rhombohedral gallium indium nitride Ga$_2$InN$_3$ (R3, no. 146), +1.6% axial strain along [0001] at fixed cross-section / HSE06@PBE / theoretical E$_{gap}$: 1.78 eV
cubic Li3Bi (Fm-3m) / GGA-PBEsol / a-axis lattice constant: 6.672 Å / crystal density: 5.138 g/cm³ / mean NN distance: 2.889 Å; vs measured: a = 6.722 Å (Fe3Si type), density = 5.03 g/cm³ (X-ray density)